Formula; System; Theory; Remark; Shortest bond from adsorbate F to surface Mg [Å]; Shortest bond from adsorbate W to surface O [Å]; Largest W-F bond length change, adsorbed minus free molecule [Å]
WF6 on unpassivated MgO(100); coverage 0.71 per nm², intact; r2SCAN+rVV10; a bond of the surface opens; 2.06; 1.94; 0.094